First-principles data

Q: What does r2SCAN give for monoclinic Ta2Sr2O7 (C2/m) (remark: without LO-TO splitting)?
A: The maximum zone-center phonon frequency (no LO-TO splitting) is 889 cm⁻¹.

Measurements on Pt3SrP (P4/nmm) find a band gap of 0 eV (a metal, no gap).
Q: What does rev-vdW-DF2 give for tetragonal Pt3SrP (I4mm)?
A: The theoretical energy gap is 0.0 eV.

Task: estimate the r2SCAN result for tetragonal HgLi2SiSe4 (I-42m).
Answer: minimum optical phonon frequency ω_min at the Γ point (imaginary modes negative) 41.65 cm⁻¹, mean κ_lat (T = 300 K) 2.135 W m-1 K-1, κL perpendicular to c at 300 K 2.325 W m-1 K-1 and average κL at 300 K (isotopically pure) 2.170 W m-1 K-1

Task: estimate the LDA+U result for orthorhombic ordered Ba0.5Sr0.5Ir2Ge2 (Cmmm) (lattice fixed to that of SrCaIr4Ge4).
Answer: D(E) averaged from about 0.2 eV below to about 0.2 eV above EF 0.282 states/eV per atom

Q: What does TM give for orthorhombic Sn2ZnPbSe4 (Pmmm) (remark: doubtful: it includes the strain energy of another functional's geometry)?
A: The ΔHf is -0.4 eV/atom.

Task: estimate the r2SCAN result for tetragonal InAsS4 (I-4).
Answer: minimum optical phonon frequency ω_min at the Γ point (imaginary modes negative) 76.53 cm⁻¹, mean κ_lat (T = 300 K) 2.731 W m-1 K-1, κL perpendicular to c at 300 K 2.377 W m-1 K-1, c-axis lattice thermal conductivity at 300 K 3.439 W m-1 K-1 and average κL at 300 K (isotopically pure) 2.742 W m-1 K-1

Q: What does mBEEF give for tetragonal InBN2 (P-4m2) (+3% [001] uniaxial strain, lateral dimensions fixed)?
A: The energy difference ΔE with respect to the unstrained lattice is 11.00 meV per atom and the uniaxial stress (tension positive) is 12.37 GPa.

Task: estimate the HSE06 result for tetragonal ZnCu2AsS4 (I-42m).
Answer: mean atomic volume 20 Å^3/atom

Task: estimate the PET-MAD-S 1.6 (machine-learned potential) result for orthorhombic Mo4C3 (Cmmm).
Answer: ΔHf 0.0 eV/atom

Task: estimate the r2SCAN result for orthorhombic RhAgGeS4 (Imma).
Answer: CBM effective mass 0.48 mₑ

Q: What does PBEsol give for tetragonal ordered Mg0.25Cd0.5Zn0.25S (P-42m)?
A: The orientationally averaged electronic relative permittivity εr,∞ is 5.615, the n∞ (orientational average) is 2.369 and the birefringence (ne − no) is 0.013.

Q: What does HSE06 give for tetragonal TiW2Ta2 (I4mm)?
A: The D(E) averaged from about 0.2 eV below to about 0.2 eV above EF is 1.038 states/eV per atom.

Q: What does HSE12s give for tetragonal MoHf4 (I4/m)?
A: The theoretical energy gap is 0.0 eV.

Task: estimate the r2SCAN result for hexagonal Al9Cu2Sr (P6/mmm).
Answer: ρ_calc 3.494 g/cc, mean distance to the closest neighbouring atom 2.558 Å, lattice constant a 8.010 Å, unit-cell parameter c 3.914 Å and ⟨dNN⟩ (Cu site, 9-fold coordination) 2.507 Å

Q: What does evGW0@PBEsol give for RbBa2TaO5 (Immm)?
A: The theoretical energy gap is 4.9 eV.

Q: What does r2SCAN+D3(BJ)-ATM give for monoclinic GaTlCl2F4 (C2/m) (remark: doubtful)?
A: The directionally averaged hole effective mass (harmonic mean) is 1.293 mₑ.

Task: estimate the PBEsol result for monoclinic ZrCu2Na2Se4 (C2/m) (lattice fixed to that of Na2Cu2ZrS4) (remark: without LO-TO splitting).
Answer: maximum zone-center phonon frequency (no LO-TO splitting) 258 cm⁻¹

Task: estimate the PBEsol result for rhombohedral ordered Hf0.25Ti0.75S2 (R-3m).
Answer: ΔHf -1.4 eV/atom

Q: What does PBEsol give for tetragonal Ag2PdTi3 (P4/mmm)?
A: The K0 is 141 GPa.

Q: What does PET-OMAD-S (machine-learned potential) give for monoclinic Sn2Sc6SiTe3 (C2/m) (remark: without LO-TO splitting)?
A: The maximum zone-center phonon frequency (no LO-TO splitting) is 314 cm⁻¹.

Q: What does PBEsol give for Cd5S2Se3 (R3m)?
A: The minimum optical phonon frequency ω_min at the Γ point (imaginary modes negative) is 24.81 cm⁻¹.

As measured, MoBr3 (hexagonal, P63/mcm) has a density of 4.89 g/cm³ (298 K).
Task: estimate the HSE06 result for rhombohedral MoBr3 (R-3c) (remark: not the ground state).
Answer: ρ_calc 5.130 g/cc, mean distance to the closest neighbouring atom 2.611 Å, lattice constant a 6.518 Å, unit-cell parameter c 17.72 Å and ⟨dNN⟩ (Br site, 2-fold coordination) 2.611 Å

Q: What does vdW-DF-C09 give for rhombohedral SnMgPb2Te4 (R3m)?
A: The CBM effective mass is 0.15 mₑ.

Q: What does PBEsol give for monoclinic Ga2AsN (Cm)?
A: The theoretical energy gap is 0.4 eV.